First-principles data

formula; system; theory; shortest Si–N bond [Å]; max. Si-N bond distance [Å]; Si(surface)-N(adsorbate) bond distance [Å]
pristine β-Si3N4(10-10); "surface Si atom (bonded to 3 N, and to N of the adsorbate; 0.2 Å above the adsorbate-free surface's top heavy atom) beside intact adsorbed NH3, at a coverage of 0.76/nm²"; r2SCAN+rVV10; 1.66; 1.68; 1.90